AlPt₂Ca in Pmmn, orthorhombic | DFT-r2SCAN | absolute value of the nuclear quadrupole coupling constant of aluminum 10.8 MHz | highest Al NQR frequency 3.20 MHz
Rh4AsP in R-3m | DFT-r2SCAN | optical dielectric constant (real part, 633 nm) 1.4 | absorptive part ε2 of the complex permittivity for 633 nm light 16
Co₅MnSc₆ in Immm, orthorhombic | DFT-r2SCAN | Sc 3d PDOS per atom integrated over occupied states 2.0 | Sc 3d-band center vs. EF (occupied states) -1.65 eV | Mn 3d PDOS per atom integrated over occupied states 5.6 | Mn 3d-band center vs. EF (occupied states) -3.01 eV | Co 3d PDOS per atom integrated over occupied states 7.9 | Co 3d-band center vs. EF (occupied states) -1.67 eV
KFeCrS3 in P21/m | DFT-r2SCAN | net magnetization 0.17 μB per atom